Computed values

formula	space group	theory	cell volume per atom [Å^3/atom]
Na3AlV2O8	P-3m1	r²SCAN	12
YMnInTe3	Pnma	r2SCAN+rVV10	31
orthorhombic CuRhNi2	Pmmm	r²SCAN	12
orthorhombic Gd2CaO4	Pnma	r²SCAN	14
monoclinic Sc3Cu2CsSe6	C2/m	r²SCAN	24
tetragonal CoMgSi	P4/nmm	r²SCAN	14
monoclinic NdCe2Rb3Se6	C2/m	r2SCAN+rVV10	33
Ti4BCl6	P-421m	r2SCAN+U	21
cubic AuCa3Ba	Pm-3m	r²SCAN	41
Zr4Bi2AsP	P-3m1	r²SCAN	23
hexagonal Ag3Ca3Sb2As	P-62m	r²SCAN	24
BiCuCr2O8	I-4m2	r2SCAN+U	13